At the PET-OMat-S (machine-learned potential) level, TiVO4 (space group P-421m) shows an atomic volume of 10 Å3/atom.
According to PBEsol, a ScAu3(0001) slab (space group P63/mmc) (4.8 Å film) (remark: doubtful) has a density of electronic states g(E) within roughly 0.2 eV on either side of the Fermi level of 0.395 states/eV per atom.